At the r2SCAN level, a Ga atom (bonded to 4 O at 1.82 to 1.85 Å) in amorphous InGaZnO4 of low density (5.53 g/cm³) (defect-free, quenched sample 8) (remark: such values missed their lab check; a learned potential made the glass) shows a quadrupole coupling C_Q of ⁷¹Ga of -7.4 MHz and a field-gradient asymmetry η of 0.68. According to PBE0-D3(BJ)//ωB97X-D3(BJ), electron ionization of gaseous CH₃OO with neutral loss of O₂ to leave CH₃⁺ and 2 free electrons (parent molecule: methylperoxyl radical) (remark: not checked against measurements) has a thermochemical threshold energy at 0 K of 11.23 eV. At the r²SCAN+rVV10//rev-vdW-DF2 level, CCHCHCHC* → CHCHCHC* + C* on the Si/Ti-terminated C54-TiSi₂(131) surface (a < b < c) (remark: not checked against measurements; the surface itself rearranges) shows a reaction energy (each species adsorbed separately) of 0.25 eV. At the r²SCAN ΔSCF level, the Nᵢ-Sb_{Si} complex in diamond cubic silicon (space group Fd3̄m) (charge 0, atom: N with 3 Si at 1.71 to 1.79 Å, part of the defect) (remark: such values missed their lab check; one k-point can split like atoms by about 0.3 eV) shows a core-level N 1s binding-energy shift (relative to N on Si's site at charge -1) of -0.56 eV, an initial-state part of the N 1s shift (relative to N on Si's site at charge -1) of -0.78 eV and a final-state (screening) part of the N 1s shift (relative to N on Si's site at charge -1) of 0.22 eV. According to LAK on r²SCAN geometries, an O atom (bonded to 4 In at 2.12 to 2.28 Å) in non-crystalline In-Ga oxide of metal composition In:Ga = 3:1 (defect-free, melt-quenched sample 3) (remark: such values missed their lab check; a learned potential made the glass) has a quadrupole coupling C_Q of ¹⁷O of -1.89 MHz. At the HSE06-D3(BJ)//r²SCAN+rVV10 level, the reaction Mo(cht)(CO)3 → Mo(cht)(CO)2* + CO (Mo(cht)(CO)3 = tricarbonyl(cycloheptatriene)molybdenum) at a full inhibitor layer of bis(dimethylamino)dimethylsilane (bound by SiMe2(NMe2)2 + H* → SiC4H12N* + C2H7N; 2.1 per nm²), less one molecule per cell, on a-SiO₂ slab with 4.1 surface OH per nm² (1.45 nm² of surface per supercell) (remark: not checked against measurements; one patch of a glass that a learned potential made; the reference layer relaxed to a lower form; the separated products may be too high; the slab has a lower form) shows a reaction energy (from the separated reactants to the separated products) of 1.36 eV. According to PBEsol at r²SCAN's lattice, the Ti_{Si}-Si_{N} complex in β-silicon nitride (space group P6₃/m) (defect charge +3, Cs point symmetry) has a mean distance from Si to 3 N neighbours (for the defect's Si) of 1.716 Å. According to HSE06, O vacancy with 2 added H atoms near the amorphous Al₂O₃/amorphous SiO₂ interface (d_int = 2.1 Å (in a-Al₂O₃, from interface #1)) (remark: one site in one model; an unsure charge correction; a lower structure may be missing; the passivant doesn't stay bonded at the defect; not checked against measurements) has a binding energy (positive if bound) relative to 2 separate atoms of interstitial H 2.1 Å into the amorphous Al2O3 (Fermi level at the VBM of amorphous Al2O3) of -0.83 eV.